Calculated properties

clean Cu(111) surface, reaction HfCp(NMe2)3 → C11H22HfN3* + H* (by C-H scission; HfCp(NMe2)3 = (cyclopentadienyl)tris(dimethylamido)hafnium) at a full inhibitor layer of butyltrihydroxysilane (bound by Si(nBu)(OH)3 → SiC4H11O3* + ½ H2; 5.4 per nm²), less one molecule per cell,, lateral cell area: 1.48 nm² | rev-vdW-DF2//r2SCAN+rVV10 (remark: not checked against measurements; a surface atom is drawn up, over an unknown barrier; from a constrained structure, not a true saddle; the inhibitors move aside, over an unknown barrier; the reference layer relaxed to a lower form) | transition-state energy referenced to the reactants at infinite separation: 3.21 eV | surface reaction barrier starting from the adsorbed state: 3.71 eV | shift of the transition-state energy by the inhibitor, inhibited less uninhibited surface, each at its best site: 3.55 eV
a-WO$_{3}$ surface (4.1 OH nm⁻²) representing the native oxide of tungsten, reaction [C4H9O3P]H* + Hf(NMe2)4 → [C4H9O3P]Hf(NMe2)3* + HNMe2 (Hf(NMe2)4 = tetrakis(dimethylamido)hafnium) at a full inhibitor layer of butylphosphonic acid (bound by BuPO3H2 + OH* → PC4H10O3* + H2O; 1.4 per nm²), lateral cell area: 1.46 nm² | optB88-vdW//r2SCAN+rVV10 (remark: not checked against measurements; from a constrained structure, not a true saddle; may be too low, as electrons probably enter the slab's coarsely sampled conduction band; one patch of a glass that a learned potential made; the true top may be higher) | transition-state energy referenced to the reactants at infinite separation: -1.74 eV
clean Mo(110) surface, reaction Ta(NtBu)(NMe2)3 → Ta(NtBu)(NMe2)2* + NMe2* (Ta(NtBu)(NMe2)3 = (tert-butylimido)tris(dimethylamido)tantalum) at a full inhibitor layer of aniline (bound by aniline → C6H6N* + ½ H2; 2.6 per nm²), lateral cell area: 1.54 nm² | r2SCAN+rVV10 (remark: not checked against measurements; from a constrained structure, not a true saddle) | transition-state energy referenced to the reactants at infinite separation: 2.81 eV | surface reaction barrier starting from the adsorbed state: 3.76 eV | shift of the transition-state energy by the inhibitor, inhibited less uninhibited surface, each at its best site: 6.69 eV
clean Ru(0001) surface, reaction [C6H17N2Si]* + Ru(acac)2(CO)2 → [C6H17N2Si]Ru(acac)2(CO)* + CO (Ru(acac)2(CO)2 = bis(acetylacetonato)dicarbonylruthenium) at a full inhibitor layer of bis(dimethylamino)dimethylsilane (bound by SiMe2(NMe2)2 → SiC6H17N2* + ½ H2; 1.9 per nm²), lateral cell area: 1.57 nm² | rev-vdW-DF2//r2SCAN+rVV10 (remark: not checked against measurements; from a constrained structure, not a true saddle) | transition-state energy referenced to the reactants at infinite separation: 1.51 eV | surface reaction barrier starting from the adsorbed state: 2.13 eV
hydroxylated monoclinic ZrO2(-111), with 4.5 bridging OH per nm², reaction Si(nPr)(OMe)3 → Si(nPr)(OMe)2* + OMe* (with one of the surface's OH pulled off it and onto the Si; Si(nPr)(OMe)3 = trimethoxy(propyl)silane), 1.33 nm² cell | optB88-vdW//r2SCAN+rVV10 (remark: r2SCAN+rVV10 missed its lab check on barriers; a higher saddle may lie on the way) | transition-state energy referenced to the reactants at infinite separation: -1.43 eV
wurtzite-type CoO(0001) surface with a bridging OH coverage of 5.7 nm⁻² (model of the native oxide of Co), reaction Ru(tmm)(CO)3 → Ru(tmm)(CO)2* + CO (Ru(tmm)(CO)3 = tricarbonyl(trimethylenemethane)ruthenium) at a full inhibitor layer of (dimethylamino)trimethylsilane (bound by SiMe3(NMe2) + H* → SiC3H9* + C2H7N; 2.8 per nm²), less one molecule per cell,, lateral cell area: 1.40 nm² | rev-vdW-DF2//r2SCAN+rVV10 (remark: not checked against measurements; this method nearly closes the oxide's gap) | transition-state energy referenced to the reactants at infinite separation: 1.17 eV | surface reaction barrier starting from the adsorbed state: 1.81 eV | shift of the transition-state energy by the inhibitor, inhibited less uninhibited surface, each at its best site: 0.27 eV | ΔE$_{rxn}$ (separated reactants → adsorbed products): 0.83 eV | overall reaction energy, separated reactants to separated products: 0.72 eV
amorphous HfO2 with 6.7 OH per nm², reaction O-H* + MoCl5 → O-MoCl4* + HCl at a full inhibitor layer of trimethoxy(propyl)silane (bound by Si(nPr)(OMe)3 + H* → SiC5H13O2* + CH4O; 2.5 per nm²), 1.19 nm² cell | HSE06-D3(BJ)//r2SCAN+rVV10 (remark: not checked against measurements; from a constrained structure, not a true saddle; one patch of a glass that a learned potential made; the true top may be higher) | transition-state energy referenced to the reactants at infinite separation: 1.03 eV | shift of the transition-state energy by the inhibitor, inhibited less uninhibited surface, each at its best site: 3.39 eV
clean W(110) surface, reaction HfCp2Me2 → Hf(C5H5)2Me* + Me* (HfCp2Me2 = bis(cyclopentadienyl)dimethylhafnium) at a full inhibitor layer of butanethiol (bound by BuSH → C4H9S* + ½ H2; 6.1 per nm²), lateral cell area: 1.48 nm² | r2SCAN+rVV10 (remark: not checked against measurements; a surface atom is drawn up, over an unknown barrier; from a constrained structure, not a true saddle) | transition-state energy referenced to the reactants at infinite separation: 7.92 eV | surface reaction barrier starting from the adsorbed state: 8.36 eV